First-principles data

With a mean-field microkinetic model on optB88-vdW//rev-vdW-DF2 (worse than guessing on published processes), we obtain for thermal ALD of RuAl on Al-terminated RuAl(100) from Ru(dmbd)(CO)3, then Al(CH3)3 (doses: 10 Pa for 2 s then 100 Pa for 10 s, with 5 s purges, dmbd: 2,3-dimethylbutadiene) (remark: this model missed its lab check; growth from the precursor alone may be false; the model has no sink for the precursor's carbon, so any that stays limits growth; no growth of RuAl, with solid C favoured; that may be false, as this functional puts deposition too far uphill; not yet steady) a net growth per cycle of aluminum at a deposition temperature of 200 °C of 0.011 atoms/nm² and a net growth per cycle of ruthenium at a deposition temperature of 200 °C of 0.00 atoms/nm².